DFT results

(010)-oriented Cd2Cs2OSe2 surface [C2/m, monoclinic], 8.7 Å thick by PBEsol -> surface energy σ 0.4 J/m2
(11-20)-oriented Sn2MgAs2 surface [R-3m, rhombohedral], 8.1 Å thick by MACE-MPA-0 (machine-learned potential) -> surface energy σ 0.4 J/m2
Pd8In [I4/mmm], (110) surface, 17.6 Å film by LDA (remark: doubtful: it includes the strain energy of another functional's geometry) -> surface energy σ 2.2 J/m2
(11-20)-oriented MoRbTeO6 surface [P312, trigonal], 10.7 Å thick by PBEsol -> surface energy σ 0.0 J/m2
RbInP [C2/m], (010) surface, 4.2 Å film by PBEsol -> surface energy σ 0.5 J/m2
(110)-oriented Al3ZnNi4 surface [P4/mmm, tetragonal], 4.0 Å thick by SG4 (remark: doubtful: it includes the strain energy of another functional's geometry) -> surface energy σ 1.9 J/m2
(001)-oriented MgS2 surface [Pa-3, cubic], 6.1 Å thick by r²SCAN -> surface energy σ 0.4 J/m2
Co [P6/mmm], (0001) surface, 5.6 Å film by MEAM (force field) -> surface energy σ 1.9 J/m2 [measured: Co (Fm-3m): mean surface energy = 2.282 J/m² (high temperature, near melting point)]
Sr3CaZn2 [P4mm], (110) surface, 8.1 Å film by r²SCAN -> surface energy σ 0.5 J/m2
(100)-oriented BaLi2As2 surface [I4/mmm, tetragonal], 6.7 Å thick by PET-MAD-S 1.6 (machine-learned potential) -> surface energy σ 1.0 J/m2
ScHfRhCo [F-43m], (110) surface, 8.9 Å film by MACE-MPA-0 (machine-learned potential) -> surface energy σ 1.6 J/m2
RuIrCu [P4/nmm], (110) surface, 7.6 Å film by HSE06 (remark: doubtful: it includes the strain energy of another functional's geometry) -> surface energy σ 2.8 J/m2